Relaxed structures from a DFT study of Co substituting for Si at the coincidence interface of C54 TiSi2(001) with Ti-terminated TiN(111)

They can include metastable forms and reference structures, such as a clean host or a free molecule. Learned potentials proposed many of the starting structures, and made any amorphous part.

A slab (N57Si84Ti118, net moment 9.8 μB), relaxed in r2SCAN with the first 59 atoms held:
259
Lattice="11.873 4.1324 0 2.3153 12.3972 0 0 0 33.44" pbc="T T F"
N 5.993 2.881 12.629
N 10.833 10.036 12.637
N 9.554 12.662 12.638
N 11.152 15.067 12.637
N 1.489 0.721 12.671
N 3.136 3.07 12.661
N 10.489 5.062 12.72
N 7.623 5.269 12.656
N 4.684 5.479 12.679
N 1.853 5.725 12.714
N 12.097 7.457 12.729
N 9.222 7.666 12.7
N 6.315 7.886 12.724
N 3.45 8.088 12.681
N 7.937 10.29 12.687
N 5.061 10.464 12.736
N 2.166 10.709 12.698
N 12.441 12.46 12.67
N 6.671 12.865 12.661
Ti 6.109 4.567 13.722
Ti 10.93 11.698 13.731
Ti 4.564 2.109 13.843
Ti 7.717 6.919 13.849
Ti 9.324 9.356 13.83
Ti 5.141 12.143 13.834
Ti 1.655 2.391 13.873
Ti 8.968 4.285 13.901
Ti 3.227 4.673 13.916
Ti 4.81 7.104 13.888
Ti 1.941 7.447 13.91
Ti 12.232 9.164 13.885
Ti 3.497 9.743 13.884
Ti 8.077 11.992 13.892
Ti 2.341 12.381 13.874
Ti 12.467 14.15 13.855
Ti 9.672 14.332 13.866
Ti 10.572 6.721 13.986
Ti 6.492 9.552 13.988
Si 6.182 6.657 16.047
Si 10.833 9.557 16.049
Si 13.532 13.508 16.039
Si 8.488 13.602 16.032
Si 1.203 1.204 16.094
Si 3.486 2.709 16.054
Si 8.522 5.519 16.061
Si 8.543 10.79 16.062
Si 3.856 11.013 16.078
Si 10.798 15.091 16.07
Ti 6.071 3.892 16.218
Si 3.765 5.577 16.19
Si 1.316 6.602 16.196
Ti 10.915 12.4 16.217
Ti 1.279 3.96 16.28
Ti 10.782 3.991 16.3
Ti 3.899 8.213 16.301
Ti 8.494 8.15 16.286
Ti 6.212 12.269 16.264
Si 6.184 9.599 16.443
Si 10.831 6.714 16.457
Ti 4.488 2.155 6.504
Ti 1.608 2.373 6.51
Ti 8.991 4.333 6.506
Ti 6.106 4.551 6.503
Ti 3.222 4.767 6.507
Ti 10.603 6.722 6.513
Ti 7.722 6.941 6.51
Ti 4.84 7.161 6.512
Ti 1.958 7.377 6.51
Ti 12.215 9.114 6.511
Ti 9.335 9.328 6.511
Ti 6.455 9.548 6.514
Ti 3.575 9.77 6.515
Ti 10.95 11.723 6.502
Ti 8.069 11.939 6.505
Ti 5.189 12.158 6.512
Ti 2.312 12.38 6.511
Ti 12.569 14.12 6.505
Ti 9.687 14.336 6.499
N 2.988 1.429 7.669
N 7.487 3.607 7.662
N 4.602 3.824 7.663
N 1.723 4.041 7.671
N 11.983 5.781 7.675
N 9.105 5.998 7.674
N 6.219 6.217 7.67
N 3.337 6.436 7.67
N 10.717 8.386 7.674
N 7.835 8.604 7.674
N 4.955 8.823 7.676
N 2.077 9.044 7.673
N 12.332 10.782 7.669
N 9.449 10.995 7.667
N 6.569 11.213 7.671
N 3.691 11.435 7.677
N 11.066 13.393 7.662
N 8.183 13.608 7.662
N 12.685 15.787 7.67
Ti 1.488 0.704 8.904
Ti 5.984 2.88 8.884
Ti 3.102 3.097 8.897
Ti 10.485 5.057 8.91
Ti 7.602 5.276 8.893
Ti 4.717 5.49 8.892
Ti 1.841 5.707 8.904
Ti 12.099 7.447 8.909
Ti 9.216 7.665 8.908
Ti 6.334 7.882 8.91
Ti 3.455 8.1 8.91
Ti 10.832 10.054 8.895
Ti 7.947 10.27 8.903
Ti 5.069 10.488 8.909
Ti 2.19 10.711 8.903
Ti 12.447 12.45 8.89
Ti 9.564 12.664 8.885
Ti 6.682 12.879 8.895
Ti 11.183 15.062 8.893
N 4.486 2.15 10.164
N 1.604 2.374 10.187
N 8.989 4.336 10.173
N 6.1 4.553 10.16
N 3.214 4.766 10.177
N 10.604 6.72 10.19
N 7.723 6.94 10.186
N 4.831 7.161 10.185
N 1.955 7.378 10.178
N 12.216 9.111 10.184
N 9.33 9.321 10.183
N 6.448 9.542 10.195
N 3.571 9.765 10.191
N 10.947 11.72 10.165
N 8.058 11.936 10.171
N 5.184 12.152 10.183
N 12.565 14.125 10.173
N 9.678 14.332 10.156
N 14.18 16.515 10.19
Ti 7.493 3.609 11.425
Ti 4.593 3.826 11.432
Ti 6.208 6.224 11.443
Ti 12.336 10.777 11.444
Ti 9.438 10.984 11.431
Ti 11.062 13.397 11.428
Ti 8.186 13.605 11.437
Ti 2.983 1.427 11.451
Ti 1.724 4.044 11.482
Ti 11.985 5.787 11.489
Ti 9.107 5.997 11.475
Ti 3.337 6.426 11.472
Ti 10.722 8.378 11.472
Ti 7.82 8.6 11.484
Ti 4.952 8.828 11.498
Ti 2.057 9.044 11.458
Ti 6.563 11.204 11.478
Ti 3.681 11.436 11.461
Ti 12.684 15.79 11.473
Ti 4.929 1.937 18.239
Ti 12.069 14.345 18.24
Si 2.59 3.349 18.333
Si 7.368 3.344 18.3
Si 4.873 4.685 18.308
Ti 7.312 6.074 18.325
Si 2.541 8.797 18.334
Ti 9.695 10.211 18.317
Si 2.58 11.591 18.321
Si 12.122 11.606 18.307
Si 9.619 12.949 18.296
Si 4.854 12.956 18.308
Si 9.639 4.724 18.389
Ti 2.559 6.074 18.38
Ti 12.092 6.053 18.416
Si 4.994 7.458 18.405
Si 9.688 7.469 18.431
Si 7.313 8.816 18.427
Si 12.012 8.816 18.389
Ti 4.902 10.229 18.409
Si 7.357 11.557 18.368
Si 5.001 3.319 20.437
Si 11.995 12.965 20.442
Si 0.164 0.521 20.5
Ti 2.586 1.939 20.477
Si 2.541 4.679 20.478
Si 7.274 4.664 20.487
Ti 4.946 6.049 20.494
Ti 9.683 6.072 20.541
Si 7.343 7.448 20.521
Si 2.585 7.471 20.476
Si 12.092 7.472 20.495
Si 4.908 8.809 20.505
Si 9.652 8.839 20.508
Ti 2.545 10.209 20.471
Ti 7.304 10.217 20.533
Ti 12.053 10.231 20.482
Si 4.966 11.63 20.504
Si 9.722 11.627 20.472
Si 7.245 12.954 20.456
Ti 9.659 14.34 20.458
Si 12.061 15.72 20.463
Si 1.361 2.601 22.58
Si 6.112 2.634 22.596
Ti 3.764 3.997 22.588
Ti 8.524 4.004 22.619
Si 1.407 5.399 22.57
Si 6.178 5.4 22.644
Si 10.927 5.378 22.624
Si 3.721 6.764 22.576
Ti 6.112 8.133 22.635
Ti 10.884 8.142 22.611
Si 3.758 9.548 22.583
Si 8.514 9.486 22.643
Si 10.82 10.884 22.627
Ti 3.72 12.27 22.613
Ti 8.471 12.283 22.605
Ti 13.232 12.285 22.589
Si 6.141 13.655 22.633
Si 10.883 13.65 22.611
Si 13.18 15.009 22.603
Si 8.464 6.774 22.678
Si 6.083 10.905 22.671
Si 1.448 1.257 24.727
Si 3.731 2.647 24.738
Ti 1.384 3.999 24.684
Si 3.752 5.423 24.693
Si 10.846 6.745 24.723
Si 1.326 6.754 24.714
Ti 3.739 8.139 24.693
Si 6.022 9.508 24.724
Si 3.736 10.897 24.72
Si 8.607 10.861 24.673
Si 13.27 13.626 24.736
Si 8.537 13.709 24.746
Ti 6.145 4.001 24.815
Ti 10.896 4.006 24.785
Si 8.516 5.411 24.764
Si 6.058 6.77 24.832
Si 10.955 9.496 24.754
Ti 10.819 12.269 24.829
Si 10.86 14.987 24.758
Ti 8.473 8.171 24.89
Ti 6.179 12.288 24.865
Si 7.257 10.366 26.606
Si 2.558 3.345 26.85
Si 4.774 4.855 26.816
Ti 12.092 6.035 26.826
Si 2.709 11.605 26.828
Si 12.215 11.632 26.841
Si 8.793 12.483 26.837
Ti 4.963 2.14 26.88
Si 7.509 3.011 26.882
Si 9.521 4.71 26.868
Ti 2.498 6.028 26.858
Ti 7.263 6.01 26.905
Si 9.914 7.346 26.904
Si 4.835 7.454 26.948
Si 2.545 8.675 26.862
Si 12.114 8.727 26.876
Ti 4.775 10.12 26.893
Ti 9.808 10.109 26.898
Si 4.811 13.053 26.866
Ti 12.213 14.408 26.868
Si 7.953 8.347 27.663

A slab (CoN57Si83Ti118, net moment 8.4 μB), relaxed in r2SCAN with the first 59 atoms held:
259
Lattice="11.873 4.1324 0 2.3153 12.3972 0 0 0 33.44" pbc="T T F"
N 5.993 2.881 12.629
N 10.833 10.036 12.637
N 9.554 12.662 12.638
N 11.152 15.067 12.637
N 1.489 0.721 12.671
N 3.136 3.07 12.661
N 10.489 5.062 12.72
N 7.623 5.269 12.656
N 4.684 5.479 12.679
N 1.853 5.725 12.714
N 12.097 7.457 12.729
N 9.222 7.666 12.7
N 6.315 7.886 12.724
N 3.45 8.088 12.681
N 7.937 10.29 12.687
N 5.061 10.464 12.736
N 2.166 10.709 12.698
N 12.441 12.46 12.67
N 6.671 12.865 12.661
Ti 6.109 4.567 13.722
Ti 10.93 11.698 13.731
Ti 4.564 2.109 13.843
Ti 7.717 6.919 13.849
Ti 9.324 9.356 13.83
Ti 5.141 12.143 13.834
Ti 1.655 2.391 13.873
Ti 8.968 4.285 13.901
Ti 3.227 4.673 13.916
Ti 4.81 7.104 13.888
Ti 1.941 7.447 13.91
Ti 12.232 9.164 13.885
Ti 3.497 9.743 13.884
Ti 8.077 11.992 13.892
Ti 2.341 12.381 13.874
Ti 12.467 14.15 13.855
Ti 9.672 14.332 13.866
Ti 10.572 6.721 13.986
Ti 6.492 9.552 13.988
Si 6.182 6.657 16.047
Si 10.833 9.557 16.049
Si 13.532 13.508 16.039
Si 8.488 13.602 16.032
Si 1.203 1.204 16.094
Si 3.486 2.709 16.054
Si 8.522 5.519 16.061
Si 8.543 10.79 16.062
Si 3.856 11.013 16.078
Si 10.798 15.091 16.07
Ti 6.071 3.892 16.218
Si 3.765 5.577 16.19
Si 1.316 6.602 16.196
Ti 10.915 12.4 16.217
Ti 1.279 3.96 16.28
Ti 10.782 3.991 16.3
Ti 3.899 8.213 16.301
Ti 8.494 8.15 16.286
Ti 6.212 12.269 16.264
Si 6.184 9.599 16.443
Si 10.831 6.714 16.457
Ti 4.488 2.155 6.504
Ti 1.608 2.373 6.511
Ti 8.991 4.333 6.507
Ti 6.106 4.551 6.503
Ti 3.222 4.767 6.507
Ti 10.603 6.722 6.513
Ti 7.722 6.941 6.51
Ti 4.84 7.161 6.512
Ti 1.958 7.377 6.51
Ti 12.215 9.114 6.511
Ti 9.335 9.328 6.511
Ti 6.455 9.548 6.514
Ti 3.575 9.77 6.515
Ti 10.95 11.723 6.502
Ti 8.069 11.939 6.505
Ti 5.189 12.158 6.512
Ti 2.312 12.38 6.511
Ti 12.569 14.12 6.505
Ti 9.687 14.336 6.499
N 2.988 1.429 7.669
N 7.487 3.607 7.662
N 4.602 3.824 7.663
N 1.723 4.041 7.671
N 11.983 5.781 7.675
N 9.105 5.998 7.674
N 6.219 6.217 7.67
N 3.337 6.436 7.67
N 10.717 8.386 7.674
N 7.835 8.604 7.674
N 4.955 8.823 7.676
N 2.077 9.044 7.672
N 12.332 10.782 7.669
N 9.449 10.995 7.667
N 6.569 11.213 7.671
N 3.691 11.435 7.677
N 11.066 13.393 7.661
N 8.183 13.608 7.662
N 12.685 15.787 7.67
Ti 1.488 0.704 8.904
Ti 5.984 2.88 8.884
Ti 3.102 3.097 8.897
Ti 10.485 5.057 8.91
Ti 7.602 5.276 8.893
Ti 4.717 5.49 8.892
Ti 1.841 5.707 8.904
Ti 12.099 7.447 8.909
Ti 9.216 7.665 8.908
Ti 6.334 7.882 8.91
Ti 3.455 8.1 8.91
Ti 10.832 10.054 8.895
Ti 7.947 10.27 8.903
Ti 5.069 10.488 8.909
Ti 2.19 10.711 8.903
Ti 12.447 12.45 8.89
Ti 9.564 12.664 8.885
Ti 6.682 12.879 8.895
Ti 11.184 15.062 8.893
N 4.486 2.15 10.164
N 1.604 2.374 10.188
N 8.989 4.336 10.173
N 6.1 4.553 10.16
N 3.214 4.766 10.177
N 10.604 6.72 10.19
N 7.723 6.94 10.186
N 4.831 7.16 10.185
N 1.955 7.378 10.178
N 12.216 9.111 10.184
N 9.331 9.321 10.183
N 6.448 9.542 10.195
N 3.571 9.765 10.191
N 10.947 11.72 10.165
N 8.058 11.936 10.171
N 5.184 12.152 10.183
N 12.565 14.125 10.172
N 9.678 14.332 10.156
N 14.18 16.515 10.19
Ti 7.493 3.609 11.426
Ti 4.593 3.826 11.432
Ti 6.208 6.224 11.443
Ti 12.336 10.777 11.444
Ti 9.438 10.984 11.431
Ti 11.062 13.397 11.428
Ti 8.186 13.605 11.437
Ti 2.983 1.427 11.451
Ti 1.724 4.044 11.482
Ti 11.985 5.787 11.489
Ti 9.107 5.996 11.475
Ti 3.337 6.426 11.472
Ti 10.722 8.378 11.472
Ti 7.82 8.6 11.484
Ti 4.952 8.828 11.498
Ti 2.057 9.044 11.457
Ti 6.563 11.204 11.478
Ti 3.681 11.435 11.461
Ti 12.684 15.79 11.473
Ti 4.93 1.939 18.234
Ti 12.07 14.344 18.238
Si 2.59 3.35 18.339
Si 7.368 3.342 18.294
Si 4.872 4.685 18.305
Ti 7.31 6.073 18.319
Si 2.541 8.798 18.337
Ti 9.694 10.207 18.313
Si 2.58 11.594 18.33
Si 12.119 11.603 18.308
Si 9.62 12.949 18.289
Si 4.853 12.962 18.31
Si 9.638 4.721 18.386
Ti 2.558 6.073 18.386
Ti 12.09 6.054 18.429
Si 4.993 7.459 18.402
Si 9.684 7.468 18.431
Si 7.316 8.811 18.422
Si 12.008 8.812 18.396
Ti 4.903 10.232 18.409
Si 7.356 11.559 18.36
Si 4.99 3.318 20.433
Si 7.238 12.961 20.443
Si 12.004 12.967 20.438
Ti 9.653 14.34 20.446
Si 0.156 0.524 20.531
Ti 2.566 1.945 20.489
Si 2.531 4.681 20.493
Si 7.273 4.662 20.468
Ti 4.941 6.048 20.489
Ti 9.694 6.062 20.534
Si 7.34 7.444 20.506
Si 2.588 7.47 20.486
Si 12.092 7.477 20.519
Si 4.905 8.808 20.501
Si 9.659 8.837 20.506
Ti 2.546 10.206 20.483
Ti 7.302 10.219 20.516
Ti 12.063 10.231 20.489
Si 4.955 11.631 20.511
Si 9.722 11.623 20.453
Si 12.071 15.719 20.458
Si 1.344 2.624 22.639
Si 6.112 2.628 22.585
Ti 3.765 3.997 22.595
Ti 8.521 4 22.597
Si 1.4 5.378 22.618
Si 6.17 5.391 22.622
Si 8.468 6.747 22.623
Si 3.716 6.754 22.582
Ti 6.12 8.14 22.622
Ti 10.859 8.136 22.637
Si 3.764 9.535 22.598
Si 8.521 9.528 22.613
Si 6.064 10.883 22.637
Si 10.825 10.902 22.595
Ti 3.722 12.279 22.641
Ti 8.476 12.283 22.584
Ti 13.234 12.281 22.596
Si 6.129 13.652 22.599
Si 10.891 13.666 22.577
Si 13.186 15.024 22.63
Si 10.929 5.403 22.678
Si 3.746 2.619 24.719
Si 3.752 5.409 24.709
Si 8.457 5.382 24.719
Si 1.347 6.748 24.728
Ti 3.756 8.136 24.712
Si 10.902 9.574 24.735
Si 3.749 10.859 24.745
Si 8.473 10.886 24.713
Si 13.292 13.636 24.743
Si 8.51 13.67 24.713
Si 10.828 14.999 24.727
Si 1.395 1.264 24.766
Ti 1.366 4.014 24.819
Ti 6.133 3.992 24.793
Ti 10.892 3.993 24.849
Si 6.065 6.763 24.755
Si 10.802 6.816 24.841
Ti 8.501 8.139 24.753
Si 6.192 9.502 24.79
Ti 6.096 12.278 24.795
Ti 10.873 12.295 24.759
Ti 4.974 1.943 26.834
Si 2.728 3.247 26.847
Si 4.787 4.768 26.825
Si 9.597 5.141 26.826
Si 11.648 8.654 26.847
Si 7.431 11.532 26.825
Si 12.155 11.545 26.847
Si 9.564 13.055 26.839
Ti 12.1 14.319 26.837
Si 7.606 3.348 26.857
Ti 2.523 6.04 26.856
Ti 7.215 6.049 26.874
Ti 12.036 6.071 26.869
Si 4.909 7.495 26.888
Si 2.575 8.749 26.892
Si 7.391 8.778 26.944
Ti 4.992 10.191 26.878
Ti 9.693 10.293 26.865
Si 2.716 11.437 26.873
Si 4.755 13.014 26.894
Co 9.516 7.541 26.964

A slab (CoN57Si83Ti118, net moment 8.9 μB), relaxed in r2SCAN with the first 59 atoms held:
259
Lattice="11.873 4.1324 0 2.3153 12.3972 0 0 0 33.44" pbc="T T F"
N 5.993 2.881 12.629
N 10.833 10.036 12.637
N 9.554 12.662 12.638
N 11.152 15.067 12.637
N 1.489 0.721 12.671
N 3.136 3.07 12.661
N 10.489 5.062 12.72
N 7.623 5.269 12.656
N 4.684 5.479 12.679
N 1.853 5.725 12.714
N 12.097 7.457 12.729
N 9.222 7.666 12.7
N 6.315 7.886 12.724
N 3.45 8.088 12.681
N 7.937 10.29 12.687
N 5.061 10.464 12.736
N 2.166 10.709 12.698
N 12.441 12.46 12.67
N 6.671 12.865 12.661
Ti 6.109 4.567 13.722
Ti 10.93 11.698 13.731
Ti 4.564 2.109 13.843
Ti 7.717 6.919 13.849
Ti 9.324 9.356 13.83
Ti 5.141 12.143 13.834
Ti 1.655 2.391 13.873
Ti 8.968 4.285 13.901
Ti 3.227 4.673 13.916
Ti 4.81 7.104 13.888
Ti 1.941 7.447 13.91
Ti 12.232 9.164 13.885
Ti 3.497 9.743 13.884
Ti 8.077 11.992 13.892
Ti 2.341 12.381 13.874
Ti 12.467 14.15 13.855
Ti 9.672 14.332 13.866
Ti 10.572 6.721 13.986
Ti 6.492 9.552 13.988
Si 6.182 6.657 16.047
Si 10.833 9.557 16.049
Si 13.532 13.508 16.039
Si 8.488 13.602 16.032
Si 1.203 1.204 16.094
Si 3.486 2.709 16.054
Si 8.522 5.519 16.061
Si 8.543 10.79 16.062
Si 3.856 11.013 16.078
Si 10.798 15.091 16.07
Ti 6.071 3.892 16.218
Si 3.765 5.577 16.19
Si 1.316 6.602 16.196
Ti 10.915 12.4 16.217
Ti 1.279 3.96 16.28
Ti 10.782 3.991 16.3
Ti 3.899 8.213 16.301
Ti 8.494 8.15 16.286
Ti 6.212 12.269 16.264
Si 6.184 9.599 16.443
Si 10.831 6.714 16.457
Ti 4.488 2.155 6.504
Ti 1.608 2.373 6.511
Ti 8.991 4.333 6.507
Ti 6.106 4.551 6.503
Ti 3.222 4.767 6.507
Ti 10.603 6.722 6.513
Ti 7.722 6.941 6.51
Ti 4.84 7.161 6.512
Ti 1.958 7.377 6.51
Ti 12.215 9.114 6.511
Ti 9.335 9.328 6.511
Ti 6.455 9.549 6.514
Ti 3.575 9.77 6.515
Ti 10.95 11.723 6.502
Ti 8.069 11.939 6.505
Ti 5.189 12.158 6.512
Ti 2.312 12.38 6.511
Ti 12.569 14.12 6.505
Ti 9.687 14.336 6.499
N 2.988 1.429 7.669
N 7.487 3.607 7.662
N 4.602 3.824 7.663
N 1.723 4.041 7.671
N 11.983 5.781 7.675
N 9.105 5.998 7.674
N 6.219 6.217 7.67
N 3.337 6.436 7.67
N 10.717 8.386 7.674
N 7.835 8.604 7.674
N 4.955 8.823 7.676
N 2.077 9.044 7.672
N 12.332 10.782 7.669
N 9.449 10.995 7.667
N 6.569 11.213 7.671
N 3.691 11.435 7.677
N 11.066 13.393 7.661
N 8.183 13.608 7.662
N 12.685 15.787 7.67
Ti 1.488 0.704 8.904
Ti 5.984 2.88 8.884
Ti 3.102 3.097 8.897
Ti 10.485 5.057 8.91
Ti 7.602 5.276 8.893
Ti 4.717 5.49 8.892
Ti 1.841 5.707 8.904
Ti 12.099 7.447 8.909
Ti 9.216 7.665 8.908
Ti 6.334 7.882 8.91
Ti 3.455 8.1 8.91
Ti 10.832 10.054 8.895
Ti 7.947 10.27 8.903
Ti 5.069 10.488 8.909
Ti 2.19 10.711 8.903
Ti 12.447 12.45 8.89
Ti 9.564 12.664 8.885
Ti 6.682 12.879 8.895
Ti 11.183 15.062 8.893
N 4.486 2.15 10.164
N 1.604 2.374 10.188
N 8.989 4.336 10.173
N 6.1 4.553 10.16
N 3.214 4.766 10.177
N 10.604 6.72 10.19
N 7.723 6.94 10.186
N 4.831 7.161 10.185
N 1.955 7.378 10.178
N 12.216 9.111 10.184
N 9.33 9.321 10.183
N 6.448 9.542 10.195
N 3.571 9.766 10.191
N 10.947 11.72 10.165
N 8.058 11.936 10.171
N 5.184 12.152 10.183
N 12.565 14.125 10.173
N 9.678 14.332 10.156
N 14.18 16.515 10.19
Ti 7.493 3.609 11.426
Ti 4.593 3.826 11.432
Ti 6.208 6.224 11.443
Ti 12.336 10.777 11.444
Ti 9.438 10.984 11.431
Ti 11.062 13.397 11.428
Ti 8.186 13.605 11.437
Ti 2.983 1.427 11.451
Ti 1.724 4.044 11.482
Ti 11.985 5.787 11.489
Ti 9.107 5.997 11.475
Ti 3.337 6.426 11.472
Ti 10.722 8.378 11.472
Ti 7.82 8.6 11.484
Ti 4.952 8.828 11.498
Ti 2.057 9.044 11.457
Ti 6.563 11.204 11.478
Ti 3.681 11.435 11.461
Ti 12.684 15.79 11.473
Ti 4.929 1.94 18.237
Ti 12.069 14.343 18.234
Si 7.368 3.344 18.29
Si 2.59 3.351 18.339
Si 4.872 4.687 18.311
Ti 7.31 6.076 18.317
Si 2.539 8.797 18.342
Ti 9.694 10.208 18.31
Si 2.581 11.587 18.33
Si 12.118 11.602 18.304
Si 9.62 12.95 18.286
Si 4.854 12.957 18.312
Si 9.639 4.722 18.381
Ti 2.557 6.074 18.39
Ti 12.091 6.051 18.425
Si 4.993 7.459 18.41
Si 9.683 7.471 18.428
Si 7.314 8.815 18.423
Si 12.009 8.812 18.39
Ti 4.903 10.23 18.413
Si 7.356 11.56 18.363
Si 4.989 3.318 20.44
Si 9.719 11.625 20.448
Si 7.236 12.96 20.447
Si 12.008 12.966 20.43
Ti 9.65 14.344 20.439
Si 12.069 15.716 20.448
Si 0.166 0.521 20.522
Ti 2.571 1.943 20.487
Si 2.529 4.679 20.499
Si 7.271 4.664 20.461
Ti 4.931 6.05 20.502
Ti 9.692 6.064 20.525
Si 7.331 7.447 20.506
Si 2.592 7.468 20.498
Si 12.094 7.476 20.509
Si 4.901 8.807 20.516
Si 9.656 8.839 20.5
Ti 2.555 10.203 20.495
Ti 7.3 10.22 20.522
Ti 12.064 10.229 20.479
Si 4.963 11.627 20.52
Si 1.356 2.631 22.626
Si 6.106 2.616 22.593
Ti 3.765 4.002 22.603
Ti 8.521 4.007 22.586
Si 1.405 5.398 22.617
Si 6.165 5.371 22.612
Si 10.936 5.403 22.641
Si 8.464 6.746 22.612
Si 3.712 6.768 22.627
Ti 6.131 8.143 22.637
Ti 10.862 8.136 22.619
Si 3.773 9.519 22.641
Si 8.516 9.524 22.615
Si 10.824 10.883 22.574
Ti 3.722 12.273 22.64
Ti 8.48 12.282 22.584
Ti 13.219 12.28 22.599
Si 6.129 13.65 22.612
Si 10.879 13.669 22.552
Si 13.19 15.035 22.607
Si 6.064 10.878 22.662
Si 3.751 2.618 24.727
Si 3.728 5.407 24.734
Si 8.514 5.389 24.716
Si 6.076 6.71 24.734
Si 1.308 6.775 24.748
Ti 8.47 8.128 24.743
Si 10.882 9.55 24.719
Si 8.513 10.884 24.713
Ti 10.857 12.29 24.692
Si 8.53 13.655 24.73
Si 13.261 13.667 24.724
Si 10.825 15.002 24.703
Si 1.396 1.278 24.755
Ti 1.371 4.014 24.799
Ti 6.12 3.99 24.798
Ti 10.908 4.013 24.804
Si 10.8 6.795 24.793
Ti 3.745 8.129 24.821
Si 6.192 9.489 24.831
Si 3.734 10.875 24.757
Ti 6.113 12.29 24.825
Ti 4.985 1.911 26.819
Si 7.477 3.215 26.826
Si 9.566 4.775 26.828
Ti 12.019 6.092 26.849
Si 5.386 7.68 26.847
Si 11.889 8.813 26.835
Si 7.393 11.239 26.815
Si 2.773 3.289 26.87
Si 4.804 4.91 26.853
Ti 7.306 6.013 26.858
Ti 2.462 6.055 26.855
Si 2.382 8.833 26.852
Co 7.487 8.801 26.933
Ti 4.968 10.227 26.872
Ti 9.734 10.253 26.883
Si 2.701 11.512 26.881
Si 12.019 11.678 26.868
Si 9.636 12.931 26.864
Si 4.74 13.088 26.887
Ti 12.064 14.382 26.853
Si 9.617 7.534 26.95
